First-principles data

Within RPBE ΔSCF on r²SCAN+rVV10 geometries, a surface Ru atom (bonded to H, 6 Al and 4 Ru, and to Al of the adsorbate; 0.1 Å above the adsorbate-free surface's top heavy atom) beside reacted AlHMe2 (split into C2H6Al (on Ru) and H (on Ru)) on clean RuAl(110) surface (coverage 1.00 per nm²) (remark: its lab check passed, but had no case like this; other products may be lower) is found to have a ΔBE(Ru 3d5/2) vs. the substrate peak of 0.08 eV.